Computed values

Crystal; Space group; Method; σSH (HSE06) [ħ/e S/cm]; HSE06 spin Hall conductivity with spin polarization parallel to the spin current [ħ/e S/cm]
CuTe5; Cmcm; HSE06, intrinsic part, bands filled at 300 K; -107; 574